oxygen at an interstitial site near the junction of monoclinic-phase HfO2(001) and amorphous SiO2, host a-SiO2, depth from interface 1: 5.5 Å, bonded neighbors: 1 O at q = +2, 2 Si at q = -2 | HSE06 (remark: one site in one model; a metastable level; includes a wider rearrangement of the stack; not converged with the cell's size; its depth differs with its charge; this method missed its lab check; includes rebonding) | vertical level above valence band of monoclinic HfO2 (charge -1 to -2) 4.78 eV | relaxation energy after the vertical transition (charge -1 to -2) 4.16 eV | mass-weighted displacement ΔQ between the charge states (-1/-2) 17.2 amu^½ Å